Computed values

LaNiIrAs₂ in P4/nmm, no. 129 was studied in r2SCAN meta-GGA, where its absorption cross section per unit volume of a small sphere in water from 400 to 700 nm equals 17 μm²/μm³ and its absorption cross section per unit volume of a small sphere in water from 700 to 1350 nm equals 8.6 μm²/μm³.
Within r2SCAN meta-GGA, LaMgCu4 in F-43m is found to have an Im ε_inter at ħω = 0.5 eV of 54, an Im ε_inter at ħω = 0.75 eV of 57, an Im ε_inter at ħω = 1 eV of 44, an Im ε_inter at ħω = 1.25 eV of 34, an Im ε_inter at ħω = 1.5 eV of 29 and an Im ε_inter at ħω = 2 eV of 16.
Ta2Au in P42/mnm was studied in r2SCAN meta-GGA, where its avg. Bader vol. (Ta) equals 16.0 Å3 and its avg. Bader vol. (Au) equals 20.7 Å3.
Zn₂AlO₂N in Cmc2₁, no. 36 was studied in GW (G0W0 from r2SCAN), where its computed E_g^dir equals 3.88 eV, its renormalisation factor Z at the valence-band maximum equals 0.78, its QP weight at the CBM equals 0.83, its computed SOC-corrected band gap equals 3.88 eV and its computed spin-orbit-corrected direct band-gap energy equals 3.88 eV.
Within r2SCAN+rVV10, La5PtSe4 in I4/mmm is found to have a n(La 5d) per atom summed over filled states of 2.1, a centroid of the occupied La 5d PDOS (E_F = 0) of -3.08 eV, a n(La 4f) per atom summed over filled states of 0.2, a centroid of the occupied La 4f PDOS (E_F = 0) of -2.52 eV, a n(Pt 5d) per atom summed over filled states of 8.9 and a centroid of the occupied Pt 5d PDOS (E_F = 0) of -3.49 eV.
Within r2SCAN meta-GGA, P3TeO9 in Cc is found to have a formation energy from the elements of -1.9 eV per atom.
CsCu₄S₃ in P4/mmm, no. 123 was studied in r2SCAN meta-GGA, where its N(E_F) equals 0.49 per eV per atom.
Y₂InAlC in P4/mmm, no. 123 was studied in r2SCAN meta-GGA, where its Drude plasma frequency equals 2.77 eV, its rms band velocity at the Fermi level equals 5.21 ×10⁵ m/s, its λ × ρ_0 equals 35.2 ×10⁻¹⁶ Ω m², its lowest free-carrier plasma energy equals 2.75 eV, its maximum Drude plasma frequency equals 2.77 eV and its best-axis ρλ equals 34.7 ×10⁻¹⁶ Ω m².